First-principles data

Task: estimate the scalar-relativistic r²SCAN result for the isolated neutral Pd–W diatomic system (lowest electronic state found, classical scattering by the repulsive part of the potential, by centre-of-mass energy) (remark: not checked against measurements).
Answer: diffusion cross section at 100 eV 4.90 Å², diffusion cross section at 300 eV 3.30 Å², diffusion cross section at 1000 eV 1.97 Å² and diffusion cross section at 3000 eV 1.12 Å²

Q: What does rev-vdW-DF2 give for the band of the symmetric Hf-Cl stretch of Cl bonded to Hf (mixed with the motion of the slab's own bonds; one mode per cell) at the reacting site after the step O-H* + HfCl4 → O-HfCl3* + HCl on hydroxylated MgO(111), with 13.1 bridging OH per nm² (0.9 nm² cell) (remark: the product may have lower forms)?
A: The mean internuclear distance r of the bonds taking part in the stretch is 2.418 angstrom.

Q: What does DFT-r2SCAN give for Ga2La in No. 191 (r2SCAN structure) (remark: the lattice has imaginary phonons at 295 K in one or more functionals)?
A: The ρλ along the a axis at constant λ is 16.8 ×10⁻¹⁶ Ω m², the ρ₀λ product along c (constant mean free path approximation) is 24.0 ×10⁻¹⁶ Ω m² and the ρ·λ (constant-MFP model, with ρ taken as 3/Tr σ) is 18.6 ×10⁻¹⁶ Ω m².

Q: What does HSE06-D3(BJ) on r²SCAN+rVV10 geometries give for an antiparallel bilayer of PtS2 sliding from AbC AcB to AbC BaC stacking (under a vertical pressure of 1 GPa, sites lettered from the bottom, anions in capitals) (remark: not checked against measurements)?
A: The Δ(V_vac,top − V_vac,bottom) is -231.4 mV and the magnitude of ΔP_2D/2 on switching (out-of-plane dipole per unit area) is 1.025 pC/m.